{"formula": "beta-zirconium molybdate", "xc": "DFT-HSE06", "complexity factor of the electrons in HSE06": 1, "electron mass in HSE06, in the lightest direction [mₑ]": 1.08, "electron mass in HSE06, in the heaviest direction [mₑ]": 2.24, "least vertical distance from the electrons' band to the next, near its edge, in HSE06 [eV]": 0.27, "assured complexity factor of the electrons in HSE06": 1, "assured density-of-states mass of the electrons in HSE06 [mₑ]": 1.66}
{"formula": "diopside-type CaMgGe₂O₆", "xc": "DFT-HSE06", "complexity factor of the electrons in HSE06": 1, "electron mass in HSE06, in the lightest direction [mₑ]": 0.39, "electron mass in HSE06, in the heaviest direction [mₑ]": 0.43, "least vertical distance from the electrons' band to the next, near its edge, in HSE06 [eV]": 2.06, "assured complexity factor of the electrons in HSE06": 1, "assured density-of-states mass of the electrons in HSE06 [mₑ]": 0.40}
{"formula": "Ba₃WO₆ (tribarium tungstate)", "sg": "Fm3̄m, No. 225", "xc": "DFT-HSE06", "complexity factor of the electrons in HSE06": 3.8, "electron mass in HSE06, in the lightest direction [mₑ]": 0.69, "electron mass in HSE06, in the heaviest direction [mₑ]": 0.69, "least vertical distance from the electrons' band to the next, near its edge, in HSE06 [eV]": 1.15, "assured complexity factor of the electrons in HSE06": 3.8, "assured density-of-states mass of the electrons in HSE06 [mₑ]": 1.66}
{"formula": "mullite-type Bi₂Ga₄O₉", "xc": "DFT-HSE06", "complexity factor of the electrons in HSE06": 1.1, "electron mass in HSE06, in the lightest direction [mₑ]": 0.51, "electron mass in HSE06, in the heaviest direction [mₑ]": 1.57, "least vertical distance from the electrons' band to the next, near its edge, in HSE06 [eV]": 0.47, "assured complexity factor of the electrons in HSE06": 1.1, "assured density-of-states mass of the electrons in HSE06 [mₑ]": 0.79}
{"formula": "LiNbO3-type zinc metatitanate", "xc": "DFT-HSE06", "complexity factor of the electrons in HSE06": 7.8, "electron mass in HSE06, in the lightest direction [mₑ]": 1.89, "electron mass in HSE06, in the heaviest direction [mₑ]": 2.99, "least vertical distance from the electrons' band to the next, near its edge, in HSE06 [eV]": 0.00, "assured complexity factor of the electrons in HSE06": 3.4, "assured density-of-states mass of the electrons in HSE06 [mₑ]": 6.95}
{"formula": "Sr2Ta2O7", "sg": "Cmcm", "xc": "DFT-HSE06", "complexity factor of the electrons in HSE06": 1.2, "electron mass in HSE06, in the lightest direction [mₑ]": 0.45, "electron mass in HSE06, in the heaviest direction [mₑ]": 3.44, "least vertical distance from the electrons' band to the next, near its edge, in HSE06 [eV]": 0.24, "assured complexity factor of the electrons in HSE06": 1.2, "assured density-of-states mass of the electrons in HSE06 [mₑ]": 1.08}
{"formula": "Y₃WO₇", "sg": "C222₁, No. 20", "xc": "DFT-HSE06", "remark": "without spin-orbit coupling", "complexity factor of the electrons in HSE06": 0.5, "electron mass in HSE06, in the lightest direction [mₑ]": 0.65, "electron mass in HSE06, in the heaviest direction [mₑ]": 1.69, "least vertical distance from the electrons' band to the next, near its edge, in HSE06 [eV]": 0.54, "assured complexity factor of the electrons in HSE06": 0.5, "assured density-of-states mass of the electrons in HSE06 [mₑ]": 0.65}
{"formula": "Sr₂MgTeO₆", "sg": "C2/m, No. 12", "xc": "DFT-HSE06", "complexity factor of the electrons in HSE06": 1, "electron mass in HSE06, in the lightest direction [mₑ]": 0.41, "electron mass in HSE06, in the heaviest direction [mₑ]": 0.45, "least vertical distance from the electrons' band to the next, near its edge, in HSE06 [eV]": 2.83, "assured complexity factor of the electrons in HSE06": 1, "assured density-of-states mass of the electrons in HSE06 [mₑ]": 0.42}
{"formula": "TiW₂O₈", "sg": "C2/c, No. 15", "xc": "DFT-HSE06", "complexity factor of the electrons in HSE06": 2, "electron mass in HSE06, in the lightest direction [mₑ]": 1.29, "electron mass in HSE06, in the heaviest direction [mₑ]": 2.59, "least vertical distance from the electrons' band to the next, near its edge, in HSE06 [eV]": 0.09, "assured complexity factor of the electrons in HSE06": 1, "assured density-of-states mass of the electrons in HSE06 [mₑ]": 1.63}
{"formula": "Ba₃Lu₄O₉", "sg": "R3, No. 146", "xc": "DFT-HSE06", "complexity factor of the electrons in HSE06": 1, "electron mass in HSE06, in the lightest direction [mₑ]": 0.37, "electron mass in HSE06, in the heaviest direction [mₑ]": 0.63, "least vertical distance from the electrons' band to the next, near its edge, in HSE06 [eV]": 0.79, "assured complexity factor of the electrons in HSE06": 1, "assured density-of-states mass of the electrons in HSE06 [mₑ]": 0.50}
{"formula": "Pr₂TeO₆", "sg": "P2₁2₁2₁, No. 19", "xc": "DFT-HSE06", "remark": "without spin-orbit coupling", "complexity factor of the electrons in HSE06": 0.9, "electron mass in HSE06, in the lightest direction [mₑ]": 0.54, "electron mass in HSE06, in the heaviest direction [mₑ]": 0.62, "least vertical distance from the electrons' band to the next, near its edge, in HSE06 [eV]": 0.47, "assured complexity factor of the electrons in HSE06": 0.9, "assured density-of-states mass of the electrons in HSE06 [mₑ]": 0.56}
{"formula": "LaSb3O9", "sg": "Cmcm", "xc": "DFT-HSE06", "complexity factor of the electrons in HSE06": 1, "electron mass in HSE06, in the lightest direction [mₑ]": 0.34, "electron mass in HSE06, in the heaviest direction [mₑ]": 0.39, "least vertical distance from the electrons' band to the next, near its edge, in HSE06 [eV]": 1.14, "assured complexity factor of the electrons in HSE06": 1, "assured density-of-states mass of the electrons in HSE06 [mₑ]": 0.36}